Computed values

r2SCAN meta-GGA run on ScTiN (No. 166) (remark: the magnetic order is undecided) finished: magnetization M = 0.06 μ_B/atom
r²SCAN+rVV10 run on CsCaI3 (cesium calcium iodide) (No. 63) finished: maximum eigenvalue of the hole effective-mass tensor = 4.35 m0, separation ΔE between the top valence band and the next lower band at the hole band edge = 0.16 eV, smallest vertical gap to the next band up among states near the conduction band edge = 0.12 eV, smallest energy separation to the next band among states near the valence band maximum = 0.07 eV, magnitude of the exchange splitting of the conduction band edge = 0.00 eV, energy separation between the VBM and the opposite-spin valence band edge = 0.00 eV
PBEsol with the coupling to phonons run on HfH (P42/mmc) finished: linear specific heat coefficient = 2.41 mJ/(mol K²)
HSE06 hybrid DFT run on Na2TiSi2O7·2H2O (No. 5) finished: calculated band gap = 5.52 eV
r2SCAN meta-GGA run on BaPd2Cd2 (No. 139) finished: atomic volume = 24.0 Å³/atom
isotropic Eliashberg theory in PBEsol run on rock-salt mercury polonide finished: Tc (isotropic Migdal–Eliashberg) = 4.0 K
r2SCAN meta-GGA run on KLi5Sn2 (R-3m) finished: magnetization M = 0.00 μ_B/atom
r2SCAN meta-GGA run on CaGa (No. 63) finished: ωp,min over all directions = 2.37 eV, maximum plasma frequency over all directions = 6.15 eV, square root of the Fermi-surface average of v_F² = 6.18 10⁵ m/s, electron mean free path–resistivity product λρ_0 = 18.6 10⁻¹⁶ Ω m², ρλ along the best axis = 9.5 10⁻¹⁶ Ω m², resistivity × electron MFP, worst axis = 39.8 10⁻¹⁶ Ω m²
r2SCAN meta-GGA run on BaTiO3 (barium titanate) (No. 160) finished: electronic contribution to the dielectric constant from r2SCAN = 2.54 [experiment: BaTiO3 (P4mm): electronic permittivity = 5.8 (square of refractive index)]
r2SCAN meta-GGA run on MgAl2SiP4 (No. 82) finished: atomic volume = 20.7 Å³/atom
time-dependent LDA run on Ba2NpS6 (I-4m2) finished: position of the main maximum of −Im(1/ε) in TD-DFT = 23.0 eV
rev-vdW-DF2 run on erniggliite (Tl2SnAs2S6) finished: ΔEf = -0.35 eV atom⁻¹